Computed values

r2SCAN+rVV10 gives cubic pyrochlore Ta$_2$Ca$_2$O$_7$ a volumetric mass density of 6.54 g/cm³, a ΔE vs. competing phases of 16 meV per atom and a cohesive energy of 7.09 eV/atom.
r2SCAN predicts that BeCoGe$_2$P$_4$ (space group I$\bar{4}$, #82) has a volumetric mass density of 3.84 g/cm³ and a cohesive energy of 3.94 eV/atom.